Calculated properties

BEEF-vdW on rev-vdW-DF2 geometries run on bare TiN(100), ordered monolayer of the amine C10H6F17N (R-NH2 → RNH2*, R = 1H,1H,2H,2H-perfluorodecyl), 3.74 molecules per nm², 2 per cell (remark: this kind of calculation missed its lab check; such changes were mostly too negative) finished: coating-induced work function change = -0.09 eV
HSE06 on r2SCAN+rVV10 geometries run on polar orthorhombic (Pca21) Hf0.5Zr0.5O2 with Y on 3.12% of the cation sites and F on 1.56% of the anion sites, stress-free, one quasi-random Zr16Hf15YO63F cell, uniform polarization reversal through the tetragonal structure finished: calculated E_gap (at the transition state) = 6.0 eV
HSE06 on r2SCAN+rVV10 geometries run on polar orthorhombic (Pca21) ZrO2, (011) film at 0% biaxial strain, lowest unconstrained path found for polarization reversal in 32 formula units (remark: not checked against measurements) finished: polarization switching barrier = 42.0 meV per formula unit
rev-vdW-DF2 run on Ti(N(CH3)2)2Cl2 adsorbed on Al-terminated Al3Ti(110) precovered with 5.0 C2H5 per nm², simulation cell of 1.4 nm² in the surface plane (remark: this method missed its lab check on clean surfaces; it binds differently on the clean surface) finished: adsorption energy penalty vs. the clean surface (positive = weaker binding) = 1.66 eV
DFT-PBEsol run on NbP (I41md), NbAs-type structure, in tension along [001], other stresses relaxed (remark: the same calculation in r2SCAN missed its lab check) finished: ideal tensile strength σ_ideal at the first Cauchy stress maximum = 37.3 GPa
DFT-r2SCAN run on Ru (elemental ruthenium) (P6₃/mmc), Mn-H pair (Mn on Ru's site and interstitial H), supercell of 96 sites, pair distance 3.55 Å, 2 shared host neighbours, H with 6 neighbouring Ru (remark: the functionals find different magnetic states; this functional magnetizes the host in some of these cells, perhaps spuriously) finished: magnetic moment on the Mn atom = 3.21 μB, magnetic moment on the H atom = 0.00 μB
HISS run on wurtzite AlN (P63mc), Pt on Al's site, net spin 3 μB at charge 0 and 2 μB at charge -1 (remark: such values missed their lab check) finished: 0 K emission peak width (FWHM) for capture of a CBM electron by the 0 charge state = 0.48 eV, emission bandwidth at 0 K for hole capture by a center of charge -1 = 0.47 eV
ωB97M-V//ωB97X-D3(BJ) run on initial complex of WH₃Br₂ with AlH₃ on the gas-phase ligand-exchange pathway to WH₄Br + AlH₂Br, 2S+1 = 2 (remark: not checked against measurements; strong spin-orbit coupling is left out) finished: enthalpy minus the summed enthalpies of the isolated reactants, all at 298 K = -152.7 kJ mol⁻¹
DFT-r2SCAN run on amorphous Ga-Zn-O with Ga:Zn = 1:1, Ga atom (bonded to 4 O; 1.98 Å from the defect) at an O vacancy (charge 0; the missing O was bonded to 2 Ga and 1 Zn; nearest metals Ga at 1.4 Å, Zn at 1.8 Å, Ga at 2.0 Å, Zn at 3.1 Å and Zn at 3.2 Å) (remark: not checked against measurements; a learned potential made the glass; with the core hole its sign may differ) finished: initial-state ΔBE(Ga 1s) vs. the Ga mean in the defect-free film = 0.18 eV, defect-induced initial-state shift in the Ga 1s binding energy of the same atom = 0.53 eV
r2SCAN+rVV10 run on Co/Cu(110) (single adatom, 3% biaxial compression) finished: ΔE for adatom–surface atom exchange = -0.022 eV
HSE06 on r2SCAN geometries run on amorphous oxide with a metal composition of In:Ga:Zn = 1:2:1, Ga atom (bonded to 4 O; to 5 O without the defect; 2.49 Å from the defect) at an O vacancy (charge 0; the missing O was bonded to 2 In, 1 Ga and 1 Zn; nearest metals Zn at 1.7 Å, In at 2.1 Å, In at 2.1 Å, Ga at 2.5 Å and In at 3.3 Å) (remark: such values missed their lab check; a learned potential made the glass) finished: gallium-71 quadrupolar coupling C_Q = 12.5 MHz
DFT-r2SCAN run on amorphous oxide with a metal composition of In:Ga:Zn = 3:2:1, Ga atom (bonded to 4 O; 3.06 Å from the defect) at an O vacancy with one H 2.3 Å away (charge -1; as H on metal; the missing O was bonded to 2 In and 2 Ga; the metals nearest to the vacant site are In at 1.8 Å, Ga at 2.2 Å, In at 2.4 Å, Ga at 2.4 Å and In at 2.8 Å) (remark: not checked against measurements; a learned potential made the glass; metals trap two of the electrons, and in HSE06 such forms are almost never as stable as charge +1; without the cell's charged background, about 0.2 eV higher per unit of positive charge; with the core hole its sign may differ) finished: initial-state ΔBE(Ga 1s) vs. the Ga mean in the defect-free film = 0.14 eV, defect-induced initial-state shift in the Ga 1s binding energy of the same atom = 0.08 eV
HISS + one-dimensional multiphonon theory with HSE06 coupling run on bixbyite diindium trioxide, rhenium-on-indium substitution, In site, CN = 6 (O), d_avg = 2.19 Å, M = 0 μB (q = +4), 1 μB (q = +3) (remark: other routes probably dominate; depends on where the coupling is taken; such values missed their lab check badly, and real capture can be far faster) finished: electron capture cross section by direct multiphonon emission at 300 K for the defect in charge state +4 = 2.9e-23 cm²
r2SCAN + harmonic transition-state theory run on Ge dangling bond backed by two Si and one Ge near the interface of SiO₂ on relaxed Si₀.₇₅Ge₀.₂₅(001), 0.9 Å into the Si0.75Ge0.25 from interface 1, total charge 0, reaction: Ge• + H2O → Ge-OH + H (remark: one path at one site in one model; the released atom ends up bonded, not free; only H's modes are counted; no tunnelling; not checked against measurements) finished: forward H/D kinetic isotope effect at 125 °C = 6.7, forward H/D kinetic isotope effect at 400 °C = 3.1, reverse H/D kinetic isotope effect at 125 °C = 2.1, reverse H/D kinetic isotope effect at 400 °C = 1.7
PBEsol on HSE06 geometries run on zinc-blende boron nitride, silicon–magnesium defect pair (Si_B–Mg_B), charge +1, spin 1/2, about Cs symmetry, nucleus: B with 4 N at 1.55 to 1.57 Å, 2.7 Å from the atom with the most spin finished: ¹¹B Fermi contact term A_iso = -2.64 MHz, b(¹¹B) (A∥ = a + 2b) = 0.44 MHz, boron-11 quadrupole coupling constant (QCC) = -0.14 MHz, net spin within the atom's Voronoi cell = -0.001 electrons
RPBE//rev-vdW-DF2 run on reaction Si2H6* → 2 SiH3* on Ni/Si-terminated NiSi(111) precovered with 1.9 (EtCp) per nm², simulation cell of 1.54 nm² in the surface plane (remark: the barrier may be far too high, as the top wasn't joined to the reactant; no saddle, as the path falls straight to the products; the reactant is unbound in this method, so this means little) finished: maximum energy along the proposed reaction path, relative to the adsorbed reactant = 0.97 eV
DD-r2SCAN run on rutile titanium(IV) oxide, nickel-on-titanium substitution, N↑ − N↓ equivalent to 0 μB at q = 0 and 1 μB at q = -1 (remark: the same atoms are lower as another defect; the spin is unsure; a lower electronic state was found; depends on the cell's size; such barriers missed their lab check, and real ones can be far lower) finished: activation barrier for capture of an electron at charge 0, Marcus model = 0.90 eV
rev-vdW-DF2 run on AlI(N(CH₃)₂)2(ads) on Al-terminated ZrAl₃(110) in the D0₂₃ structure (remark: some starts fell apart, so it may be short-lived) finished: ZPE change on adsorption = 0.05 eV, adsorbate net charge from Bader charge analysis = -1.08 e, adsorbate-induced work function change, one adsorbate per 1.47 nm² = -0.29 eV, highest harmonic vibrational frequency of the adsorbate = 3017 1/cm
DD-RSH-CAM run on ordered In₀.₅Al₀.₅P (P4̄m2), cerium-on-indium substitution (remark: not checked against measurements) finished: sole stable charge state = 0.00 e
PBEsol on rescaled r2SCAN geometries run on added fluorine atom in amorphous Al₆₀Ti₄₀, single model, transition state limiting the easiest long-range path, neighbours Al (1.91 Å), Al (1.99 Å), Ti (2.09 Å), ZPE not included (remark: not checked against measurements; for H in metallic glasses such barriers are mostly above the measured ones; a learned potential made the glass) finished: activation energy of permeability (per atom, from F₂ gas) = -2.06 eV, activation energy for diffusion = 1.47 eV
r2SCAN ΔSCF on r2SCAN+rVV10 geometries run on pristine Pt(111), C atom (in CH3; bonded to 3 H, and to Pt of the surface) of reacted SiMe3(NHSiMe3) (split into C5H16NSi2 (on Pt) and CH3 (on Pt)), adsorbed at an areal density of 0.94/nm² (remark: not checked against measurements; other products may be lower) finished: core-level C 1s binding-energy shift (relative to C bonded to 3 H and Si in gaseous SiMe3(NHSiMe3), after adding the adsorbate-free surface's work function) = -0.57 eV, initial-state part of the C 1s shift (relative to C bonded to 3 H and Si in gaseous SiMe3(NHSiMe3), after adding the adsorbate-free surface's work function) = 2.40 eV, final-state (screening) part of the C 1s shift (relative to C bonded to 3 H and Si in gaseous SiMe3(NHSiMe3), after adding the adsorbate-free surface's work function) = -2.97 eV
r2SCAN+rVV10//rev-vdW-DF2 run on reaction AlH(CH3)2* → Al(CH3)2* + H* on Al-terminated θ-CuAl2(001) precovered with 1.1 iPr-amd per nm², 1.83 nm² cell, iPr-amd: N,N'-diisopropylacetamidinate (remark: the same calculation in rev-vdW-DF2 missed its lab check on clean surfaces' barriers) finished: activation barrier relative to the adsorbed reactant = 0.66 eV, reverse reaction barrier with respect to separately adsorbed products = 0.23 eV, transition-state energy relative to the gas-phase reactant = -1.09 eV
DFT-HSE06 run on zinc-blende gallium monophosphide (F4̄3m), tin-on-phosphorus substitution, charge 0, spin 1/2, about C1 symmetry, nucleus: P with 4 Ga at 2.33 to 2.37 Å, 3.97 Å from the atom with the most spin finished: net spin within the atom's Voronoi cell = 0.034 electrons, s contribution to the site's PAW-sphere spin magnetisation = 0.001 electrons, atomic p spin population ρp (PAW sphere) = 0.018 electrons, d-projected spin magnetization within the atom's PAW sphere = 0.002 electrons
rev-vdW-DF2//r2SCAN+rVV10 run on 4H-SiC(0001), with one H on each top Si atom, etch step (*C)3Si(OH) + H2O(g) → (*C)2Si(OH)2 + *CH (H2O breaking the Si-C back bond), 0.98 nm² cell (remark: r2SCAN+rVV10 missed its lab check on barriers; on the hexagonally stacked one of this polytype's two terraces) finished: energy barrier from the adsorbed reactants to the transition state = 3.05 eV, ETS (relative to separated reactants) = 2.69 eV, reverse barrier = 1.28 eV
G0W0 from r2SCAN + r2SCAN+rVV10 relaxation energies run on greenockite (cadmium monosulfide), rhenium-on-cadmium substitution (remark: spin-orbit coupling matters here, and is left out; less sure for a partly filled d or f shell; not converged with the cell's size; not checked against measurements) finished: (2+/+) double donor level above the valence band = 1.29 eV
DD-PBE0 on HSE06 geometries run on β-trisilicon tetranitride, silicon–silicon defect pair (Si_N–Si_N), charge -1, spin 1/2, on the N site with 3 Si at a mean 1.73 Å and the N site with 3 Si at a mean 1.73 Å, about C1 symmetry, nucleus: Si with 4 Si at 2.17 to 2.25 Å, part of the defect, 2.17 Å from the atom with the most spin (remark: this charge is never the stable one) finished: net spin within the atom's Voronoi cell = 0.035 electrons
DFT (LDA) run on P21/c Hf₀.₅Zr₀.₅O₂ with 6.25% of the cations replaced by Al and 6.25% by P, σ = 0, single SQS configuration, Hf₁₄Zr₁₄Al₂P₂O₆₄ (remark: a more distorted form of the stress-free monoclinic phase is lower) finished: direction-averaged clamped-strain static permittivity = 17.3, lowest principal static dielectric constant at constant strain = 14.9, intermediate principal value of the clamped static dielectric tensor = 17.3, ε_max^S (static, largest principal value) = 19.6
ωB97X-D3(BJ) run on transition state of the gas-phase reaction CoCp2 + Si(OCH3)(OSiH3)3 → Co(CH3O)Cp + Si(OSiH3)3(cyclo[CHCHCHCHCH]), quartet path; second reactant: a molecular model of a methoxy group; surface modeled: silica (remark: another of the model's groups binds in the highest saddle, which may lie too low) finished: interatomic distance R(Si-C) of the incipient bond = 2.52 Å, MBO(Si···C) for the bond being formed = 0.33
DFT-r2SCAN run on amorphous Ga-Zn-O with Ga:Zn = 1:2, O atom (bonded to 3 Ga; 2.99 Å from the defect) at an O vacancy holding one H (charge +1; as H on metal; the missing O was bonded to 1 Ga and 2 Zn; nearest metals Ga at 1.8 Å, Zn at 1.9 Å, Zn at 2.6 Å, Zn at 3.4 Å and Ga at 3.4 Å) (remark: such values missed their lab check; a learned potential made the glass) finished: oxygen-17 quadrupolar coupling C_Q = 5.80 MHz, quadrupolar asymmetry = 0.34
r2SCAN-D4/SMD//B3LYP-D4 run on aqueous oxidation of the Si-Si bond of SiH(SiH₃)(OH)-SiH₃ (a silicon cluster model) by peracetic acid with HF, 3 additional explicit water molecules, 1 M preassociated etchant, stepwise oxidation (remark: this method missed its lab check) finished: Gibbs free energy barrier at 25 °C (largest rise from the reactants or any preceding minimum) = 52.6 kJ mol⁻¹, log10 of the pseudo-first-order Eyring rate constant per bond in s⁻¹ at 25 °C and 1 mol/L preassociated etchant = 3.6
r2SCAN ΔSCF on r2SCAN+rVV10 geometries run on pristine Ta(110), surface Ta atom (bonded to H and 10 Ta; level with the adsorbate-free surface's top heavy atom; one of 4 alike) beside reacted PH3 (split into P (on Ta) and 3 × H (on Ta)), adsorbed at an areal density of 0.81/nm² (remark: its lab check passed, but had no case like this; other products may be lower) finished: Ta 4f7/2 core-level binding energy relative to EF (calibrated against one experimental peak) = 21.88 eV, Ta 4f7/2 relative binding energy (substrate line set to zero) = 0.31 eV, initial-state part of BE(Ta 4f7/2) − BE(substrate Ta 4f7/2) = 0.40 eV, relaxation contribution to the Ta 4f7/2 chemical shift with respect to the substrate peak = -0.09 eV
rev-vdW-DF2 run on atomic H adsorbed on Si-terminated NiSi2(111) precovered with 7.8 CO per nm², 1.15 nm² cell (remark: the layer has a lower arrangement that the search missed; the layer is metastable) finished: adsorbate net charge from Bader charge analysis = -0.58 e, Δφ on adsorption = 0.05 eV, highest harmonic vibrational frequency of the adsorbate = 2052 1/cm